Calculated properties

r2SCAN meta-GGA run on Hf4Al3C6 (P63/mmc) (remark: metallic, and in good metals electrons carry most of the heat) finished: bulk over shear modulus = 1.22, longitudinal sound speed = 7.01 km/s, transverse sound speed = 4.39 km/s, mean sound speed = 4.83 km/s, Debye temperature = 629 K, minimum lattice thermal conductivity = 1.7 W/(m K)
r²SCAN+rVV10 run on AgNbBr6 (No. 148) finished: field gradient Vzz (Ag) = -0.41 ×10²¹ V/m², field gradient's asymmetry (Ag) = 0.00, field gradient Vzz (Nb) = 0.53 ×10²¹ V/m², field gradient's asymmetry (Nb) = 0.00, quadrupole coupling size (Nb) = 4.10 MHz, highest NQR line (Nb) = 0.684 MHz
r2SCAN meta-GGA run on YPd6Sn (P4/mmm) finished: electrons per atom (filled shells, Y 4d) = 2.0, band centre from the Fermi level (filled shells, Y 4d) = -2.74 eV, electrons per atom (filled shells, Pd 4d) = 9.4, band centre from the Fermi level (filled shells, Pd 4d) = -2.70 eV, electrons per atom (filled shells, Sn 5s) = 1.4, band centre from the Fermi level (filled shells, Sn 5s) = -7.59 eV
r²SCAN+rVV10 run on SmBr2F (No. 160) finished: energy of formation = -2.98 eV per atom